Simulation summary

Crystal	Symmetry	Method	per-atom electron population of the occupied Cs(5p) states	Centre of gravity of the occupied Cs 5p states with respect to the top of the valence band [eV]	per-atom electron population of the occupied Zn(3d) states	Centre of gravity of the occupied Zn 3d states with respect to the top of the valence band [eV]	per-atom electron population of the occupied N(2p) states	Centre of gravity of the occupied N 2p states with respect to the top of the valence band [eV]
Cs3Zn(NO3)I4	Pnma	r2SCAN+rVV10	6.0	-6.78	10	-5.84	1.8	-8.15